Simulation summary

HSE06 hybrid DFT gives PtNi3Al4 (space group Im-3m) a mean density of states in a window of roughly ±0.2 eV centred on EF of 0.273 states/eV per atom.
DFT-LDA predicts that ordered Cs₀.₅K₁.₅AuBi (space group Pm) (remark: doubtful: it includes the strain energy of another functional's geometry) has an E_f of -0.42 eV atom⁻¹.
DFT (PBEsol) gives WZr₂Si₆ (space group C222) (keeping the Ta₂WSi₆ lattice) (remark: without LO-TO splitting) a highest optical phonon frequency at Γ of 449 cm-1.
TASK predicts that CaAl2Te4 (space group I422) has a computed bandgap of 2.71 eV.
SevenNet-0 (machine-learned potential) predicts that Cr3Si-type PtTi₃ (under 3 GPa) (remark: without LO-TO splitting) has a highest optical phonon frequency at Γ of 220 cm-1.
r2SCAN meta-GGA predicts that B₅P₃Sb₂ (space group R3m) (+2% (0001) biaxial strain) has a volume per atom of 14.7 Å^3/atom.
r2SCAN+D3(BJ) predicts that ZrLuSbO₆ (space group P312) has a lowest zone-center optical phonon frequency (negative if imaginary) of 81.99 cm-1, a mean high-frequency relative permittivity of 4.008, a long-wavelength refractive index n∞ averaged over polarisation directions of 2.002 and a Δn (ne − no) of -0.179.
DFT (PBEsol) gives C (space group Fd3̄m) (-1.5% uniaxial deformation along [110]) (remark: without LO-TO splitting) a highest optical phonon frequency at Γ of 1348 cm-1. In the lab, unstrained C (diamond, Fd-3m) shows a highest zone-centre phonon of 1332 cm⁻¹ (single crystal, T2g, Raman).